Computed values

formula; case; functional; remark; result
Ge–H bond cleavage in the germanium cluster model GeH(GeH3)2-H by OH⁻ in aqueous solution; microsolvated by 4 extra waters, 1 mol/L etchant, direct reaction without forming an adduct, not the most favorable path found; LC-ωPBE-D3(BJ)/SMD//B3LYP-D4; "this method missed its lab check; ωB97M-V's barriers for Ge and SiGe are far above those from measured etch rates"; activation free energy at 25 °C (largest rise from the reactants or any earlier minimum) 136.4 kJ/mol
Ge–Si bond oxidation in Ge(SiH3)(OH)2-SiH3 (SiGe cluster model) by aqueous H2O2; 1 further explicit water, etchant at 1 mol/L, multistep oxidation; ωB97M-V/SMD//B3LYP-D4; "this method missed its lab check; ωB97M-V's barriers for Ge and SiGe are far above those from measured etch rates"; "activation free energy at 25 °C (largest rise from the reactants or any earlier minimum) 99.0 kJ/mol; log₁₀(k_TST/s⁻¹) per bond (25 °C, [etchant] = 1 M) -4.6; log_10 of the per-bond second-order Eyring rate constant (M⁻¹ s⁻¹) at 25 °C in the dilute limit -4.6"
H3PO4-aided aqueous reaction of water with the SiO2 model cluster Si(OH)3-OSi(OH)F2 that breaks the Si–O bond; plus 3 explicit H2O, etchant conc. 1 M, proceeding associatively; LC-ωPBE-D3(BJ)/SMD//B3LYP-D4; this method missed its lab check; "activation free energy at 25 °C (largest rise from the reactants or any earlier minimum) 75.3 kJ/mol; log₁₀(k_TST/s⁻¹) per bond (25 °C, [etchant] = 1 M) -0.4"
oxidative attack of aqueous H2O2 on the Si–Ge bond of the Si(OSiH3)3-GeH3 cluster used to model SiGe below its native oxide; 3 extra explicit H2O, [etchant] = 1 M, multistep oxidation pathway; ωB97M-V/SMD//B3LYP-D4; "this method missed its lab check; ωB97M-V's barriers for Ge and SiGe are far above those from measured etch rates"; "activation free energy at 25 °C (largest rise from the reactants or any earlier minimum) 107.4 kJ/mol; log₁₀(k_TST/s⁻¹) per bond (25 °C, [etchant] = 1 M) -6.0; log_10 of the per-bond second-order Eyring rate constant (M⁻¹ s⁻¹) at 25 °C in the dilute limit -6.0"
the aqueous cleavage of the Si-H bond of Si(SiH3)2F-H (a cluster model of silicon) by OH⁻; 3 further explicit waters, etchant at 1 mol/L, associative path; ωB97M-V/C-PCM//B3LYP-D4; this method missed its lab check; "activation free energy at 25 °C (largest rise from the reactants or any earlier minimum) 48.9 kJ/mol; log₁₀(k_TST/s⁻¹) per bond (25 °C, [etchant] = 1 M) 4.2"
reaction in which H3PO4 cleaves the B–O bond of the borosilicate glass model fragment BF2-OSi(OH)3 in an aqueous medium; plus 3 explicit H2O, etchant conc. 1 M, proceeding associatively; PBE0-D3(BJ)/SMD//B3LYP-D4; "this method missed its lab check; rough, as its top isn't a saddle"; "activation free energy at 25 °C (largest rise from the reactants or any earlier minimum) 71.9 kJ/mol; log₁₀(k_TST/s⁻¹) per bond (25 °C, [etchant] = 1 M) 0.2"
aqueous cleavage of the Si-O bond of Si(CH2SiH3)(OH)2-OSiH3 (a cluster model of a low-k film or a silane's monolayer) by acid hydrolysis with H3O⁺; microsolvated by 3 extra waters, 1 mol/L etchant, direct reaction without forming an adduct, not the most favorable path found; ωB97M-V/SMD//B3LYP-D4; "this method missed its lab check; probably too high, as the hydronium must stay beside the bond"; activation free energy at 25 °C (largest rise from the reactants or any earlier minimum) 98.5 kJ/mol
aqueous oxidation of the Si-Si bond of SiH-Si at a corner of a ten-atom cage cut from silicon and capped with H, as on a (111) face (a cluster model of silicon) by HO2⁻; 3 extra explicit H2O, [etchant] = 1 M, multistep oxidation pathway; PBE0-D3(BJ)/SMD//B3LYP-D4; this method missed its lab check; "activation free energy at 25 °C (largest rise from the reactants or any earlier minimum) 40.5 kJ/mol; log₁₀(k_TST/s⁻¹) per bond (25 °C, [etchant] = 1 M) 5.7"